formula, space group, method, remark, result, experiment
Na1 Pb2 Rb1 Te3, No. 160, r2SCAN, without LO-TO splitting, top zone-centre optical mode 237 cm-1, -
Ag2HgI4 (silver tetraiodomercurate(II)), No. 115, r²SCAN+rVV10, -, volumetric mass density 6.25 g/cm³; formation energy with respect to competing phases 4 meV/atom; cohesive energy (E_coh) 2.13 eV/atom, Ag2HgI4 (I-4): density = 6.02 g/cm³
As1 K1 Zn1, No. 194, r2SCAN, -, "electronic part of the relative permittivity (εel) 8.36; lowest optic-mode frequency ω_opt,min 48 cm-1; ω_max(Γ) with LO–TO splitting 268 cm-1; K vibrational wavenumber (in phase with its own images) 111 cm-1", -
LiCdVO4 (lithium cadmium vanadate), No. 63, r2SCAN, -, εs 9.2, -